[PW91] HfSe2, sheet: EA = 5.0 eV
[GGA-PBE] ordered MoS1.5Te0.25Se0.25, two-dimensional (2D) nanosheet (remark: doubtful): EA = 4.3 eV
[GGA-PBE] MoTiWS6, two-dimensional (2D) nanosheet, uniaxial strain of -1% in the sheet plane, transverse to the shortest primitive vector: EA = 5.8 eV
[PBEsol+SOC] MoSTe, two-dimensional (2D) nanosheet (remark: doubtful): EA = 4.8 eV
[HSE] Sc2BiSbSe4Te2, sheet, -2% biaxial strain in its plane (remark: doubtful): EA = 3.0 eV
[r²SCAN] InSe (indium monoselenide), two-dimensional (2D) nanosheet: EA = 4.3 eV
[RPBE] GeBi2Se2Te2, two-dimensional (2D) nanosheet (remark: doubtful): EA = 4.6 eV
[r²SCAN] PtSe2, sheet: EA = 4.4 eV
[LDA] ordered InSe0.5S0.5, two-dimensional (2D) nanosheet, under an in-plane biaxial strain of +2% (remark: doubtful): EA = 4.9 eV
[GGA-PBEsol] GaBCO, two-dimensional (2D) nanosheet (remark: doubtful): EA = 4.7 eV
[GGA-PBE] Bi2Se3 (bismuth selenide), two-dimensional (2D) nanosheet: EA = 4.5 eV
[GGA-PBEsol] ordered W0.5Mo0.5STe, two-dimensional (2D) nanosheet, under an in-plane biaxial strain of +4.8%: EA = 4.4 eV
[GGA-PBEsol] Bi2MnTe4, two-dimensional (2D) nanosheet: EA = 4.2 eV
[SCAN] ZrHf2S3Se3, two-dimensional (2D) nanosheet: EA = 5.1 eV
[GGA-PBEsol] PbFI, sheet: EA = 4.2 eV
[HSE] Mg2SiSe6S, sheet, -1.5% biaxial strain in its plane (remark: doubtful: the cells may differ in a second way, such as a distortion that only some of them made, so their differences needn't come from the stated change): EA = 4.7 eV
[r²SCAN] Sn2TiSSe5, two-dimensional (2D) nanosheet (remark: doubtful): EA = 5.8 eV
[HSE06@PBE] SnS, sheet: EA = 2.9 eV
[GGA-PBEsol] CuInP2Se6 (CIPSe), two-dimensional (2D) nanosheet: EA = 4.5 eV
[HSE] ordered WTe1.5S0.5, two-dimensional (2D) nanosheet, under an in-plane biaxial strain of -1.5% (remark: doubtful): EA = 3.6 eV
[GGA-PBE] CdTeMoO6, two-dimensional (2D) nanosheet, under an in-plane biaxial strain of +1.5%: EA = 4.6 eV
[LAK] CoBr2 (cobalt(II) bromide), two-dimensional (2D) nanosheet: EA = 5.1 eV
[r²SCAN] PbSb2Te4, two-dimensional (2D) nanosheet: EA = 4.2 eV
[GGA-PBEsol] PbO (lead(II) oxide), two-dimensional (2D) nanosheet: EA = 2.0 eV